At the r2SCAN+rVV10 level, the reaction [C4H10O3P]* + Mo(cht)(CO)3 → [C4H10O3P]Mo(cht)(CO)2* + CO (Mo(cht)(CO)3 = tricarbonyl(cycloheptatriene)molybdenum) at a full inhibitor layer of butylphosphonic acid (bound by BuPO3H2 + OH* → PC4H10O3* + H2O; 5.4 per nm²), less one molecule per cell, on a-Al2O3 (7.2 OH/nm²) (1.11 nm² of surface per supercell) (remark: an unconfirmed saddle; one patch of a glass that a learned potential made; the reference layer relaxed to a lower form; the slab has a lower form) shows a Bader partial charge on the reacting O atom in the transition-state structure of -1.41 e, a Bader partial charge on the reacting Mo atom in the transition-state structure of 1.37 e and a Bader partial charge on the reacting C atom in the transition-state structure of 1.03 e. At the r2SCAN+rVV10 level, the reaction [C5H6O2]H* + Hf(NMe2)4 → [C5H6O2]Hf(NMe2)3* + HNMe2 (Hf(NMe2)4 = tetrakis(dimethylamido)hafnium) at a full inhibitor layer of acetylacetone (enol) (bound by Hacac → C5H7O2* + ½ H2; 2.5 per nm²), less one molecule per cell, on bare ruthenium(0001) (1.57 nm² of surface per supercell) (remark: an unconfirmed saddle) shows a Bader partial charge on the reacting O atom in the transition-state structure of -1.17 e, a Bader partial charge on the reacting H atom in the transition-state structure of 0.63 e, a Bader partial charge on the reacting Hf atom in the transition-state structure of 2.40 e and a Bader partial charge on the reacting N atom in the transition-state structure of -1.25 e. At the r2SCAN+rVV10 level, the reaction O-H* + (O)2Hf(NMe2)2* → (O)3Hf(NMe2)* + HNMe2 (later ligand exchange; following O-H* + Hf(NMe2)4 → O-Hf(NMe2)3* + HNMe2 and then O-H* + O-Hf(NMe2)3* → (O)2Hf(NMe2)2* + HNMe2; the grafted Hf is bonded to three O of the surface) on hydroxylated monoclinic HfO2(001) with 7.6×10¹⁴ cm⁻² bridging OH groups (slab model with a 1.06 nm² lateral cell) shows a q_Bader of the reacting O atom at the TS of -1.32 e, a q_Bader of the reacting H atom at the TS of 0.58 e and a q_Bader of the reacting N atom at the TS of -1.26 e. According to r2SCAN+rVV10, the reaction O-H* + MoCl5 → O-MoCl4* + HCl at a full inhibitor layer of aniline (bound by aniline + OH* → C6H6N* + H2O; 4.2 per nm²), less one molecule per cell, on Cu2O(100) with 5.6 bridging OH/nm² (model of native copper oxide) (1.43 nm² of surface per supercell) (remark: an unconfirmed saddle) has a Bader partial charge on the reacting O atom in the transition-state structure of -1.13 e, a Bader partial charge on the reacting H atom in the transition-state structure of 0.37 e, a Bader partial charge on the reacting Mo atom in the transition-state structure of 1.93 e and a Bader partial charge on the reacting Cl atom in the transition-state structure of -0.38 e. At the r2SCAN+rVV10 level, the reaction O-[C3H9Si]* + MoCl5 → O-MoCl4* + [C3H9Si]Cl at a full inhibitor layer of (dimethylamino)trimethylsilane (bound by SiMe3(NMe2) + H* → SiC3H9* + C2H7N; 3.9 per nm²) on a-Ta2O5 (4.7 OH/nm²) (1.27 nm² of surface per supercell) (remark: an unconfirmed saddle; one patch of a glass that a learned potential made; other bonds change too; the slab has a lower form) shows a Bader partial charge on the reacting O atom in the transition-state structure of -1.09 e, a Bader partial charge on the reacting Si atom in the transition-state structure of 2.94 e, a Bader partial charge on the reacting Mo atom in the transition-state structure of 2.22 e and a Bader partial charge on the reacting Cl atom in the transition-state structure of -0.64 e. At the r2SCAN+rVV10 level, the reaction O-H* + Ru(tmm)(CO)3 → O-Ru(CO)3(tmm·H)* (Ru(tmm)(CO)3 = tricarbonyl(trimethylenemethane)ruthenium) at a full inhibitor layer of trimethoxy(phenyl)silane (bound by SiPh(OMe)3 + H* → SiC8H11O2* + CH4O; 2.1 per nm²) on a-SiO2 (4.1 OH/nm²) (1.45 nm² of surface per supercell) (remark: one patch of a glass that a learned potential made; the slab has a lower form) shows a Bader partial charge on the reacting O atom in the transition-state structure of -1.55 e, a Bader partial charge on the reacting H atom in the transition-state structure of 0.14 e, a Bader partial charge on the reacting Ru atom in the transition-state structure of 0.99 e and a Bader partial charge on the reacting C atom in the transition-state structure of -0.10 e. According to r2SCAN+rVV10, the reaction O-H* + HfCl4 → O-HfCl3* + HCl at a full inhibitor layer of bis(dimethylamino)dimethylsilane (bound by SiMe2(NMe2)2 + H* → SiC4H12N* + C2H7N; 2.3 per nm²), less one molecule per cell, on hydroxylated m-ZrO2(-111) with 4.5 × 10¹⁴ bridging OH/cm² (1.33 nm² of surface per supercell) has a Bader partial charge on the reacting O atom in the transition-state structure of -1.25 e, a Bader partial charge on the reacting H atom in the transition-state structure of 0.46 e, a Bader partial charge on the reacting Hf atom in the transition-state structure of 2.52 e and a Bader partial charge on the reacting Cl atom in the transition-state structure of -0.54 e. According to r2SCAN+rVV10, the reaction O-H* + MoCl5 → O-MoCl4* + HCl at a full inhibitor layer of bis(dimethylamino)dimethylsilane (bound by SiMe2(NMe2)2 + H* → SiC4H12N* + C2H7N; 2.0 per nm²) on a-TiO2 (4.1 OH/nm²) (1.46 nm² of surface per supercell) (remark: one patch of a glass that a learned potential made) has a Bader partial charge on the reacting O atom in the transition-state structure of -1.11 e, a Bader partial charge on the reacting H atom in the transition-state structure of 0.50 e, a Bader partial charge on the reacting Mo atom in the transition-state structure of 2.10 e and a Bader partial charge on the reacting Cl atom in the transition-state structure of -0.54 e.